r2SCAN meta-GGA run on a-InGaZnO (In:Ga:Zn = 4:1:1), In atom (neighbours O at 2.05, 2.06, 2.06 and 2.32 Å; H at 2.35 Å; nearest metal Ga at 3.15 Å; 2.35 Å from the defect) at an O vacancy holding one H (charge 0; as H on metal; the missing O was bonded to 3 In and 1 Ga; nearest metals In at 2.1 Å, In at 2.4 Å, Ga at 2.6 Å, In at 3.0 Å and In at 3.0 Å) (remark: not checked against measurements; a learned potential made the glass; this method's Ga and In couplings were 30 to 70% too small in two measured radicals; the isotropic part lacks core polarization; this form is never the stable one in HSE06) finished: ¹¹⁵In isotropic hyperfine coupling constant = 312 MHz, ¹¹⁵In hyperfine coupling tensor principal component (smallest in magnitude) = 270 MHz, ¹¹⁵In hyperfine coupling tensor principal component (intermediate in magnitude) = 275 MHz, largest-magnitude principal value of the ¹¹⁵In hyperfine tensor = 389 MHz
LAK on r²SCAN geometries run on low-density amorphous InGaZnO₄ (4.75 g/cm³), In atom (neighbours O at 2.07, 2.08, 2.09 and 2.15 Å; nearest metal Ga at 3.12 Å; 2.27 Å from the defect) at an O vacancy (charge +1; the missing O was bonded to 3 In; nearest metals In at 2.0 Å, In at 2.3 Å, In at 2.4 Å, Ga at 3.3 Å and Ga at 3.7 Å) (remark: not checked against measurements; a learned potential made the glass; the isotropic part lacks core polarization; this form is never the stable one in HSE06) finished: ¹¹⁵In isotropic hyperfine coupling constant = 495 MHz, ¹¹⁵In hyperfine coupling tensor principal component (smallest in magnitude) = 463 MHz, ¹¹⁵In hyperfine coupling tensor principal component (intermediate in magnitude) = 470 MHz, largest-magnitude principal value of the ¹¹⁵In hyperfine tensor = 553 MHz